* CsTlTcCl6 [P-31c]: r2SCAN+rVV10 hole effective mass in the ab plane 13 m_0, c-axis hole mass mh,c 14 m_0